We ran PET-OMat-S (machine-learned potential) on the point defect Pd(Li) in CsLi₂BiBr₆ (R3̄) (1 in 6) and found that its substitutional energy is 3.47 eV.